Calculated properties

We ran HSE06 + Boltzmann transport with a constant mean free path on Zr2Ni2Sn (P4/mbm, #127) (after r2SCAN structural relaxation) (remark: not checked against measurements) and found that its orbital contribution to the transverse MR ratio (3-axis avg., B·λ = 100 T·nm) is 1.1 %, its orbital contribution to the transverse MR ratio (3-axis avg., B·λ = 1000 T·nm) is 40 %, its orbital contribution to the longitudinal magnetoresistance at Bλ = 100 T nm, averaged over x, y and z is 0.70 % and its orbital contribution to the longitudinal magnetoresistance at Bλ = 1000 T nm, averaged over x, y and z is 20 %.